* (110)-oriented chalcopyrite silver indium diselenide surface (I$\bar{4}$2d): r²SCAN+rVV10 surface energy per unit area 0.45 J m-2